First-principles data

Task: estimate the MACE-MPA-0 (machine-learned potential) result for Ta substituting for Al in Pt2CuAl [P4/mmm] (1 in 8).
Answer: substitution energy 0.81 eV

Q: What does PBEsol give for MnCr3O8 [Cm, monoclinic]?
A: The formation energy is -1.82 eV/atom.